Computed values

crystal, space group, system, theory, remark, result
Mg₂PN₃, #36, -1% uniaxial strain along [001], DFT (PBEsol), -, low-frequency dielectric constant 10
HfTi₂InC, #123, -, SOGGA, -, enthalpy of formation -0.6 eV/atom
Rb₂MnGeS₄, #121, on the lattice of Rb2MnSnS4, r2SCAN meta-GGA, -, magnetic moment per atom 0.0 μB/atom
LiCd₂GaS₄, #121, -, SCAN, doubtful: it includes the strain energy of another functional's geometry, enthalpy of formation -1.0 eV/atom
TiPt2Se4Te2, P-3m1, -, DFT (PBEsol), -, N(E) within ~0.2 eV of EF 0.434 states/eV per atom; largest on-site spin moment 0.000 Bohr magnetons
Ba3HfTiSnO9, P3m1, -, mBEEF, -, enthalpy of formation -3.2 eV/atom
Sc₄La₃BiO₁₂, #1, -, CAM-B3LYP, -, calculated electronic band gap 7.6 eV
HgMg3Te3Se, R3m, -, DFT (PBEsol), -, reciprocal of the direction-averaged inverse hole effective mass 0.282 mₑ; Hill shear modulus 12.61 GPa; Young's modulus (Voigt–Reuss–Hill average) 34.04 GPa; frequency of the highest optical mode at Γ in the computed cell 283.5 1/cm; alloy formation enthalpy from the P4̄3m parent compounds HgMg₃Se₄ and HgMg₃Te₄ 8.468 meV/atom; Hill-averaged Poisson ratio 0.350
NaPbSb, P63mc, -, r2SCAN meta-GGA, doubtful: the gap is so narrow that the bands may be crossed or inverted, calculated minimum vertical band gap 0.915 eV
Sn4PbS2Se3, Imm2, -, r2SCAN meta-GGA, without LO-TO splitting, highest Γ-point phonon frequency 207 1/cm
ordered Cs₀.₂₅Rb₀.₅K₀.₂₅H, #123, -, WC, -, calculated minimum vertical band gap 2.111 eV
Ba₅Bi₂O₂, #123, -, WC, -, V/N 33 Å³/atom
cubic BaNbO₃, -, -, PET-OMAD-S (machine-learned potential), -, Hill shear modulus 91.13 GPa; Young's modulus (Voigt–Reuss–Hill average) 233.5 GPa; single-crystal elastic constant C11 336.8 GPa; single-crystal elastic constant C12 98.54 GPa; single-crystal elastic constant C44 76.10 GPa; Hill-averaged Poisson ratio 0.281
TiPdPtAu, #119, -, DFT (PBEsol), -, single-crystal elastic constant C13 175.8 GPa; single-crystal elastic constant C33 317.6 GPa; single-crystal elastic constant C44 114.3 GPa; ħω_p (directional average) 4.181 eV; ωp (basal plane) 3.761 eV; c-axis unscreened plasma energy 4.915 eV
ScGa₃O₆, #187, -, SCAN+rVV10, -, enthalpy of formation -2.4 eV/atom
CaMg₃H₄As₄, #3, -, r2SCAN meta-GGA, doubtful: it relaxed to a cell whose proportions differ from the given one's by over 8%, B0 28 GPa